| Compound | Space group | Case | Method | Remark | Result |
|---|---|---|---|---|---|
| CoCuAl4 | No. 156 | neutral Co-site vacancy, vs. pure elements, 24 atoms/cell | vdW-DF-C09 | doubtful: it includes the strain energy of another functional's geometry | formation enthalpy 1.40 eV |
| NbV4Mn5 | No. 123 | (110) face, film thickness 6.1 Å | r2SCAN | doubtful | surface energy γ 2.13 J/m^2 |
| CmAs | No. 225 | (001) face, film thickness 5.8 Å | HISS | - | vacuum work function 3.47 eV |
| Hf2CuGe | - | thin film exposing the (010) face, ~8 Å thick, indexed on the ordered crystal's axes, outermost Cu replaced by Ni | r2SCAN | - | density of states within about 0.2 eV of the Fermi energy 0.662 states/eV per atom |
| K3H2F | Immm | O substituting for F, 1 in 5 | HSE06 | - | a-axis length 3.952 Å; b-axis lattice constant 5.565 Å; lattice parameter c 11.77 Å; average distance from the impurity site to the 6 nearest atoms 2.790 Å; atomic volume change ΔΩ/Ω0 0.896 % |
| MnCr2TaO8 | No. 65 | (010) face, film thickness 9.6 Å | r2SCAN | not the ground state | vacuum work function 6.53 eV |
| ZrNbGa | No. 139 | (100) face, film thickness 9.6 Å | v2-sregTM | - | density of states within about 0.2 eV of the Fermi energy 1.058 states/eV per atom |
| Zr6AuAg | No. 200 | - | r2SCAN | - | a-axis length 5.527 Å |